Simulation summary

WSeS (P-3m1) by Boltzmann equation in r²SCAN+rVV10 -> Wigner coherence term as a fraction of the total lattice thermal conductivity at 300 K (r2SCAN, Boltzmann transport) 0.03 %, κph anisotropy ratio (max/min, 300 K, r2SCAN-BTE) 41.72, κ_lat along the lowest-conductivity axis (T = 300 K, BTE, r²SCAN) 1.94 W/(m·K), r2SCAN BTE mode-averaged phonon linewidth normalized by frequency at 300 K 0.18 %, r2SCAN BTE lattice thermal conductivity at 300 K, averaged over x, y and z 54.47 W/(m·K)
BaMn2O4 (Pbcn, no. 60) by DFT-r2SCAN -> net magnetization 0.00 μ_B/atom
BaNb2O6 (Pbam, no. 55) by DFT-HSE06 -> highest principal lattice thermal conductivity at 300 K from the Peierls–Boltzmann equation with the HSE06 hybrid functional 6.32 W/(m·K)
(121)-oriented Pu2AlSi2 surface (Immm, no. 71) by DFT-r2SCAN -> WF 3.36 eV